Within HSE06, a N self-interstitial (Nᵢ) in orthorhombic Zr₃N₄ (remark: further charges may be stable) is found to have a (+3/+1) CTL above the VBM of 0.48 eV, a (+3/+1) CTL below the CBM of 1.51 eV, a (+1/-1) CTL above the VBM of 1.10 eV, a (+1/-1) CTL below the CBM of 0.88 eV, a (-1/-3) CTL above the VBM of 1.88 eV and a (-1/-3) CTL below the CBM of 0.11 eV.